Computed values

Task: estimate the harmonic transition-state theory on r2SCAN+rVV10//rev-vdW-DF2 result for the reaction Ru(acac)3* → Ru(acac)2* + acac* on Al-terminated RuAl(100) precovered with 2.5 CH3 per nm² (1.61 nm² cell, acac: acetylacetonate) (remark: the same calculation in rev-vdW-DF2 missed its lab check on clean surfaces' barriers; any barrier to entering the layer is left out; DFT didn't follow the whole path; may be too fast, as any rise to the separated fragments isn't counted).
Answer: decadic logarithm of the reactive sticking coefficient at 300 °C in the absence of blocking by the layer 0.0

Task: estimate the LAK on r2SCAN geometries result for an O atom (bonded to 2 In and 1 Zn; 3.39 Å from the defect) at an O vacancy (charge 0; the missing O was bonded to 3 In and 1 Ga; nearest metals Ga at 1.5 Å, In at 2.2 Å, In at 2.2 Å, In at 2.8 Å and In at 3.6 Å) in a-In–Ga–Zn–O with cation ratio In:Ga:Zn = 10:1:1 (remark: such values missed their lab check; a learned potential made the glass; the structure isn't a minimum in HSE06; includes a lasting rearrangement of the glass).
Answer: ¹⁷O quadrupole coupling constant (C_Q) 3.39 MHz

Task: estimate the HSE06 ΔSCF on HSE06+D3(BJ) geometries result for a Hf atom (bonded to 5 O at 2.03 to 2.13 Å; 2.0 Å from the defect's centre; 2.3 Å into the amorphous HfO2 from the interface) at an O vacancy (charge 0; 1.5 Å into the amorphous HfO2 from the interface) in a stack of amorphous HfO2 on monolayer WSe2 (remark: atoms' shifts narrowly missed their lab check; one small model of the interface; the frozen core made Hf's shifts 21% too large in test molecules).
Answer: Hf 4f BE shift vs. the same atom without the defect -0.55 eV

Q: What does rev-vdW-DF2 give for the reaction MoCp(CO)2(NO)* + O* → MoCp(CO)(NO)* + CO2* on Mo(321) precovered with 10.8 O per nm² (1.67 nm² cell) (remark: this method missed its lab check on clean surfaces' barriers; the barrier may be too high, as the path starts above the reactants' lowest state; the layer rearranges into a higher form than its reference, and a lower one may exist; the clean surface's cell may differ in width; the clean surface's value is doubtful)?
A: The transition-state destabilization relative to the clean surface, both energies referenced to the gas (positive = less stable) is 4.26 eV.

Q: What does PBE0-D3(BJ) on r2SCAN+rVV10 geometries give for the reaction B-N + HCl → B-Cl + H-N of one molecule with one B-N bond in amorphous sp²-bonded BN (at the bond with the lowest transition state found) (remark: barely checked against measurements; the glass is a bond-switching model; probably about 0.2 eV too low, to judge by coupled cluster on molecules; the molecule may have easier ways to react)?
A: The activation energy relative to the molecule's lowest-energy state next to the bond is 0.05 eV.

Q: What does HISS give for Cl on O's site in amorphous In-Zn oxide (In:Zn = 1:3) (mean over sites) (remark: a learned potential made the glass; not checked against measurements; some of the neutral vacancies are shallow in r2SCAN, and may ionise in a larger cell)?
A: The Fermi level, counted upwards from the conduction band minimum, at which the ion takes two electrons and parts into a neutral O vacancy and a distant ion (charge +1) is 0.55 eV.

Q: What does HSE06 on r2SCAN geometries give for an O atom (bonded to 2 Ga; 3.32 Å from the defect) at an O vacancy holding one H (charge +1; as H on metal; the missing O was bonded to 3 Ga; nearest metals Ga at 1.7 Å, Ga at 1.9 Å, Ga at 2.3 Å, Ga at 3.0 Å and Ga at 3.7 Å) in amorphous Ga$_2$O$_3$ (remark: such values missed their lab check; a learned potential made the glass)?
A: The ¹⁷O quadrupole coupling constant (C_Q) is 4.57 MHz.

Task: estimate the PBEsol on HSE06 geometries result for Cu on La's site in hexagonal La2O3 (space group P-3m1) (charge +2, spin 1, about C1 symmetry, nucleus: La with 7 O at 2.29 to 2.70 Å, 2.69 Å from the atom with the most spin) (remark: a lower, rearranged state exists).
Answer: spin density integrated over the atom's Voronoi cell 0.011 electrons

Task: estimate the DFT (r2SCAN) result for S diffusion along the Σ13 (431)[-111] symmetric tilt grain boundary in fcc Cu (remark: this method missed its lab check; may depend on the cell's width).
Answer: migration energy of the S interstitial or interstitialcy along [$\bar{1}$11] 0.98 eV and migration energy of the S interstitial or interstitialcy along [2$\bar{5}$7] 1.08 eV

Task: estimate the DFT (r2SCAN) result for Li on Ga's site at the threading edge (a-type) dislocation in GaN (space group P6$_3$mc) (Burgers vector 1/3⟨11-20⟩, line along [0001], glide plane (1-100), core structure: 8 ring, one defect per 10.4 Å of line).
Answer: distance between lithium and its closest atom in the bulk, charge -2 2.04 Å and Lowdin charge of Li, bulk defect in charge state -2 0.78 e

Q: What does r2SCAN+rVV10 give for a parallel-plate capacitor of wurtzite-type Al$_{0.67}$Sc$_{0.33}$N(0001) with both Pt(111) plates grounded (thickness 8 cation planes, zigzag-ordered alloy, fcc Pt electrode strained to the film, abrupt single-domain model, top-interface electrode layer adjacent to the film made entirely of Ti, polarization oriented toward the top interface) (remark: not checked against measurements; an electrode reconstructed)?
A: The E$_z$ in the film (+z along the out-of-plane polarization) is -5.0 MV/cm.

Task: estimate the detailed balance with unit sticking on r2SCAN+rVV10//rev-vdW-DF2 result for Ni(dmap)2 adsorbed on Al-terminated Ni2Al3(10-11) (dmap: 1-dimethylamino-2-propoxide) (remark: the same calculation in rev-vdW-DF2 missed its lab check on binding energies).
Answer: log10 of the desorption rate constant in s⁻¹ at 200 °C -38.9, log10 of the desorption rate constant in s⁻¹ at 300 °C -28.9 and log10 of the desorption rate constant in s⁻¹ at 400 °C -21.8

Task: estimate the rev-vdW-DF2 result for Ta_Ti in TiSi$_2$(131) (C54 phase, Si/Ti termination, site depth 0.6 Å) (cell edges a₀ < b₀ < c₀).
Answer: height of Ta relative to the top atomic plane of the clean surface -0.65 Å, Ta displacement from the ideal lattice site 0.04 Å, r(Ta–nearest Si) 2.55 Å, r(Ta–nearest Ti) 3.16 Å, net Bader charge of Ta 0.72 e and maximum atomic displacement d$_{max}$ in the host 0.07 Å

Task: estimate the rev-vdW-DF2 result for a ZrSSe (Se-Zr-S from the bottom) on SnS$_2$ bilayer sliding from AbC AcB to AbC BaC stacking (stacking written from the bottom layer up, anion sites capitalized, lattice mismatch fully accommodated by strain) (remark: not checked against measurements).
Answer: unit-cell parameter 3.694 Å, Δ(V$_{vac}$,top − V$_{vac}$,bottom) -158.4 mV and switchable out-of-plane polarization P_2D (half the absolute change in dipole per area) 0.701 pC/m

Q: What does DFT (r2SCAN) give for Ta on Si's site at the 90° Shockley partial in Si (space group Fd$\bar{3}$m) (Burgers vector 1/6⟨112⟩, line along ⟨110⟩, glide plane (111), core structure: glide set, with the double-period reconstruction, one defect per 15.4 Å of line)?
A: The Ta nearest-neighbour distance at the dislocation core (q = 0) is 2.41 Å, the Löwdin Q(Ta), core site, charge state 0 is 0.51 e, the Hirshfeld-projected atomic moment of tantalum at the dislocation core for defect charge 0 is 0.54 Bohr magnetons, the distance of the lowest-energy site from the dislocation core centre, charge state 0 is 0.4 Å and the percentage excess in Voronoi volume, in the pristine core, at its preferred site in charge state 0 is 2.3 %.

Task: estimate the r2SCAN + T-matrix and Boltzmann transport result for magnesium at an interstitial site in wurtzite ZnO (charge state +2, free-carrier scattering neglected, defect concentration 1 × 10²⁰ cm⁻³) (remark: this method missed its lab check on dopants that give free carriers; the defect's scattering is probably a little low; the longest shear waves are probably too slow; rough, as an atom is too loosely held to be harmonic).
Answer: mean phonon scattering rate at 0.5 THz due solely to defect-induced IFC changes 5.7 ns⁻¹ and mean phonon scattering rate at 1 THz due solely to defect-induced IFC changes 3.6 ns⁻¹

Task: estimate the DFT (r2SCAN) result for an O atom (bonded to 3 In and 1 Zn; 3.34 Å from the defect) at an O vacancy holding two H (charge +2; as one H on metal and a hydroxyl; the missing O was bonded to 4 In; nearest metals In at 2.1 Å, In at 2.3 Å, In at 2.3 Å, In at 2.7 Å and Zn at 3.7 Å) in amorphous In-Zn-O with In:Zn = 2:1 (remark: not checked against measurements; a learned potential made the glass; without the cell's charged background, about 0.2 eV higher per unit of positive charge; with the core hole its sign may differ).
Answer: initial-state contribution to the O 1s binding energy shift from the average over O atoms in the defect-free film -0.22 eV and defect-induced initial-state shift in the O 1s binding energy of the same atom 0.17 eV

Task: estimate the HSE06-D3(BJ)//r2SCAN+rVV10 result for the etch step (*O)2SiF(OH) + HF(g) + NH3(g) → (*O)2SiF2 + H2O(g) + NH3(g) (HF replacing OH, with NH3 as the proton's relay) on hydroxylated α-quartz SiO$_2$(0001) (9.7 geminal silanols/nm²) (supercell cross-section 1.44 nm²) (remark: r2SCAN+rVV10 missed its lab check on barriers; a higher saddle may lie on the way; a proton is already shared or passed in the adsorbed state; the saddle covers only a later part of the step; the saddle may be that of another motion).
Answer: activation energy from the adsorbed state 0.76 eV

Task: estimate the DFT (r2SCAN) result for a free-standing 0.58 nm diameter [10-10] nanowire of TaSi$_2$ (space group P6$_2$22) (longitudinal transport at 300 K, one 15-atom Ta$_5$Si$_{10}$ unit per period) (remark: not checked against measurements; partly reconstructed from the ideal cut; another spin state competes).
Answer: ballistic conductance G$_b$ with E$_F$ shifted by -0.2 eV 0.998 G₀, ballistic conductance G$_b$ with E$_F$ shifted by -0.1 eV 1.07 G₀, ballistic conductance G$_b$ with E$_F$ shifted by +0.1 eV 1.99 G₀ and ballistic conductance G$_b$ with E$_F$ shifted by +0.2 eV 2.00 G₀

Q: What does r2SCAN+rVV10 give for the band of the antisymmetric Ir-O stretch of O bonded to three Ir (2 modes per cell) at the reacting site after the step OH* → O* + H* (earlier: OH is adsorbed alone) on bare iridium (111) substrate (supercell cross-section 1.0 nm²) (remark: such values missed their lab check in r2SCAN+rVV10; the product may have lower forms)?
A: The harmonic wave number of the lowest-energy mode in the band is 372 cm^-1 and the highest harmonic frequency in the band is 382 cm^-1.

Task: estimate the binary-encounter-Bethe (BEB) theory on G0W0 levels//ωB97X-D3(BJ) result for gaseous SnCl(NH2)2 (name: diamidochlorotin) (remark: not checked against measurements).
Answer: 10 eV total electron ionisation (EI) cross-section 0.199 Å², 12 eV total electron ionisation (EI) cross-section 0.880 Å², 15 eV total electron ionisation (EI) cross-section 2.77 Å², 20 eV total electron ionisation (EI) cross-section 5.87 Å², 30 eV total electron ionisation (EI) cross-section 9.95 Å² and 50 eV total electron ionisation (EI) cross-section 13.0 Å²

Task: estimate the hybrid DFT (HSE06) result for Ru on Sn's site in rutile SnO2 (space group P42/mnm) (charge 0, spin 1, about D2h symmetry, nucleus: Sn with 6 O at 2.06 to 2.07 Å, 3.7 Å from the atom with the most spin, mean of 4 alike).
Answer: spin density integrated over the atom's Voronoi cell 0.000 electrons, N$_s$↑ − N$_s$↓ in the atom's PAW sphere -0.001 electrons and p contribution to the site's PAW-sphere spin magnetisation -0.001 electrons

Task: estimate the DD-PBE0 on HSE06 geometries result for niobium substituting for hafnium in baddeleyite-type HfO$_2$ (charge 0, spin 1/2, about C1 symmetry, nucleus: Hf with 7 O at 2.05 to 2.24 Å, 3.4 Å from the atom with the most spin).
Answer: spin density integrated over the atom's Voronoi cell 0.006 electrons

Task: estimate the harmonic transition-state theory on r2SCAN+rVV10//rev-vdW-DF2 result for the reaction Si3H8* → SiH3SiHSiH3* + H* on Si-terminated MnP-type RhSi(011) (axes b < a < c) precovered with 4.4 CH2CHCH2 per nm² (1.58 nm² cell) (remark: the same calculation in rev-vdW-DF2 missed its lab check on clean surfaces' barriers; the saddle has no imaginary mode on a rigid slab; the barrier may be too low, as DFT didn't follow the whole path).
Answer: log10 of the rate constant of the forward reaction in s⁻¹ at 200 °C -1.3, log10 of the rate constant of the forward reaction in s⁻¹ at 300 °C 0.9, log10 of the rate constant of the forward reaction in s⁻¹ at 400 °C 2.5 and decadic logarithm of the reactive sticking coefficient at 300 °C in the absence of blocking by the layer -11.8